Calculated properties

H at an interstitial site near the interface between the WS2 monolayer and its amorphous HfO2 overlayer, 0.4 Å into monolayer WS2 from interface 2, bonded to 1 O in charge state +1 and to 1 Hf in charge state -1; r²SCAN+rVV10 (remark: one site in one model; a metastable level in HSE06; the same calculation in HSE06 missed its lab check); thermodynamic charge transition level ε(0/-1) relative to the valence band maximum of monolayer WS2: 1.06 eV